Computed values

monoclinic LiSi₂N₃ (No. 9) by DFT-r2SCAN -> theoretical density 3.08 g/cm^3, cohesive energy of the solid 5.45 eV atom⁻¹
hexagonal LaPtSn (No. 187) by DFT-r2SCAN -> theoretical density 10.03 g/cm^3, cohesive energy of the solid 5.40 eV atom⁻¹, DOS(EF) 0.474 per eV per atom